{"compound": "bare SnO2(110) in the rutile structure", "system": "ordered monolayer of the thiol C12H10S (R-SH → RS* + H*, R = biphenyl-4-yl, H* on a surface anion), 1-molecule cell, 2.33 molecules/nm²", "method": "r2SCAN+rVV10 on rev-vdW-DF2 geometries", "remark": "this kind of calculation missed its lab check; sensitive to the slab's thickness; such changes were mostly too negative", "WF shift vs. uncoated substrate (flat-band vacuum-level step) [eV]": -1.26}
{"compound": "H-terminated Si(110) (one H per surface Si atom)", "system": "ordered monolayer of the alkyne C14H26 (Si-H* + R-C≡CH → Si-CH=CHR*, R = dodecyl), 2-molecule cell, 4.79 molecules/nm²", "method": "r2SCAN+rVV10 on rev-vdW-DF2 geometries", "remark": "this kind of calculation missed its lab check; such changes were mostly too negative", "WF shift vs. uncoated substrate (flat-band vacuum-level step) [eV]": -1.09}
{"compound": "bare GaN(10-10)", "system": "ordered monolayer of the amine C12H27N (R-NH2 → RNH2*, R = dodecyl), 2.43 molecules per nm², 2 per cell", "method": "r2SCAN+rVV10 on rev-vdW-DF2 geometries", "remark": "this kind of calculation missed its lab check; such changes were mostly too negative; protons moved, so the layer isn't quite the equation's product", "WF shift vs. uncoated substrate (flat-band vacuum-level step) [eV]": -0.85}
{"compound": "Al2O3(1-102) (α phase, clean surface)", "system": "ordered monolayer of the phosphonic acid C4H11O3P (R-PO(OH)2 → RPO3H* + H*, R = butyl, H* on a surface anion), 2-molecule cell, 2.74 molecules/nm²", "method": "optB88-vdW on rev-vdW-DF2 geometries", "remark": "this kind of calculation missed its lab check; such changes were mostly too negative; protons moved, so the layer isn't quite the equation's product", "WF shift vs. uncoated substrate (flat-band vacuum-level step) [eV]": -0.51}
{"compound": "bare Al(111) surface", "system": "ordered monolayer of the alcohol C8H18O (R-OH → RO* + ½ H2, R = octyl), 1-molecule cell, 3.63 molecules/nm²", "method": "optB88-vdW on rev-vdW-DF2 geometries", "remark": "this kind of calculation missed its lab check; such changes were mostly too negative; noisy by about 0.05 eV; a thicker slab binds a little more weakly", "overlayer-induced change in work function ΔW [eV]": -1.39}
{"compound": "bare Ir(111) surface", "system": "ordered monolayer of the alkyne C6H10 (R-C≡CH → RCC* + ½ H2, R = butyl), 1-molecule cell, 3.93 molecules/nm²", "method": "rev-vdW-DF2", "remark": "this kind of calculation missed its lab check; such changes were mostly too negative", "overlayer-induced change in work function ΔW [eV]": -1.89}
{"compound": "pristine NiAl(110)", "system": "ordered monolayer of the thiol C4H10S (R-SH → RS* + ½ H2, R = butyl), 1-molecule cell, 4.33 molecules/nm²", "method": "optB88-vdW on rev-vdW-DF2 geometries", "remark": "this kind of calculation missed its lab check; such changes were mostly too negative; noisy by about 0.05 eV", "overlayer-induced change in work function ΔW [eV]": -1.24}
{"compound": "4H-polytype SiC(0001) with every topmost Si atom bearing one OH", "system": "ordered monolayer of the aminosilane C16H21NSi (O-H* + R-SiMe2(NMe2) → O-SiMe2R* + HNMe2, R = biphenyl-4-yl), 2-molecule cell, 3.05 molecules/nm²", "method": "optB88-vdW on rev-vdW-DF2 geometries", "remark": "this kind of calculation missed its lab check; on the hexagonally stacked one of this polytype's two terraces; such changes were mostly too negative; the uncoated slab has two close forms, which differ in work function", "WF shift vs. uncoated substrate (flat-band vacuum-level step) [eV]": -0.29}